First-principles data

CaIrGa3 (I4mm) by DFT-r2SCAN → real part of the dielectric constant at a wavelength of 633 nm -15, absorptive part ε2 of the complex permittivity for 633 nm light 17
KSrGeCl5 (C2/c) by r²SCAN+rVV10 shifted to the HSE06 gap → refractive index at 589 nm at 14° to the c axis 1.75, index of refraction for b-polarized light (589 nm) 1.76, refractive index at 589 nm in a direction 37° from the a axis 1.84
YTiSbO6 (P-31c) by DFT-r2SCAN → Vzz at the Y nucleus -1.63 ×10²¹ V/m², yttrium electric field gradient (EFG) asymmetry parameter 0.00, Vzz at the Ti nucleus 1.73 ×10²¹ V/m², titanium electric field gradient (EFG) asymmetry parameter 0.00, Ti quadrupolar coupling constant CQ (absolute value) 10.3 MHz, highest Ti NQR frequency 2.21 MHz
Pb3Fe2F12 (P-1) by r²SCAN+U → hole effective density of states (Nv) at room temperature 5.2e+20 cm⁻³, splitting between the top valence band and the next same-spin band 0.00 eV, ΔE to VB top of opposite spin 0.01 eV
RbReO3S (P21/c) by DFT-r2SCAN → closest Re–O contact distance 1.73 Å, closest Re–S contact distance 2.15 Å, closest Rb–O contact distance 2.90 Å
RhPdGa (I4mm) by DFT-r2SCAN → CIELAB lightness L* 82, CIE a* 2, colour coordinate b* 12, CIELAB chroma C* 12
K2NaPuO5 (Immm) by DFT-HSE06 → theoretical direct band gap 3.22 eV
Li3IrO4 (C2/m) by DFT-r2SCAN → abs(m_spin) on Ir (SOC) 0.74 μB
Ca4PtGa3 (Pmm2) by DFT-r2SCAN → wavelength of the dip in R(λ) 490 nm, dip reflectivity R_dip 43 %
MnPt3Al2 (Imma) by DFT-r2SCAN → closest Pt–Al contact distance 2.59 Å, first-neighbor distance r(Mn–Mn) 2.73 Å
MnSnGe2Br8 (P-1) by DFT-HSE06 → theoretical direct band gap 2.96 eV, theoretical band gap in the presence of spin-orbit coupling 2.69 eV
MnGaBr2F (P4/mmm) by r²SCAN+U → closest Mn–F contact distance 2.00 Å, closest Mn–Br contact distance 2.72 Å, closest Ga–Br contact distance 3.37 Å
BaIrSb (P2_13) by r²SCAN+rVV10 → bare intraband plasma frequency ħω_p 2.39 eV, first (lowest) plasmon energy 11.56 eV, solar absorptance at zero transmittance 52 %, visible transmittance T_vis at a film thickness of 10 nm 24 %, avg. Im ε_inter for λ from 800 to 2500 nm 20
Ba2ZrWO6 (I4/mmm) by r²SCAN+U → density-of-states mass of conduction electrons 1.4 m0, NC (300 K) 4.2e+19 cm⁻³, splitting between the lowest CB and the next like-spin CB 0.62 eV, hole effective mass 3.8 m0, hole DOS effective mass 6.6 m0, hole effective density of states (Nv) at room temperature 4.3e+20 cm⁻³
IrAl3 (P6_3/mmc) by DFT-r2SCAN → formation energy -0.74 eV/atom
La3Co2ScO9 (P-3m1) by r²SCAN+U → band-gap shift per unit pressure 5.5 meV/GPa, theoretical band gap volume deformation potential -1.08 eV, incompressibility K 194 GPa